1. AcMn₂PaO₈ in I4̄, No. 82: r²SCAN+U distance between the nearest manganese and oxygen atoms 1.70 Å, distance between the nearest protactinium and oxygen atoms 2.14 Å, distance between the nearest actinium and oxygen atoms 2.52 Å
2. Y2CuAu in Fm-3m: r²SCAN elastic stiffness C11 132 GPa, elastic stiffness C12 62.8 GPa, elastic stiffness C44 35.9 GPa